Q: What does rev-vdW-DF2 give for the reaction Ru(Me-amd)* → Ru(CH3NC(CH3)NCH2)* + H* on Al-terminated RuAl(100) (Me-amd: N,N'-dimethylacetamidinate) (remark: this method puts whole depositions too far uphill)?
A: The ΔE_rxn (species adsorbed separately) is -0.47 eV.